Calculated properties

Task: estimate the DFT (r2SCAN) result for Rb2NaScF6 (Fm-3m).
Answer: bulk modulus K 46 GPa

Task: estimate the DFT (r2SCAN) result for Mn6RhPt (P4/mmm).
Answer: bulk modulus K 123 GPa

Q: What does DFT (r2SCAN) give for Hf2Mo2C3 (C2/m)?
A: The bulk modulus K is 223 GPa.

Task: estimate the DFT (r2SCAN) result for Co3Ir7 (C2/m).
Answer: bulk modulus K 304 GPa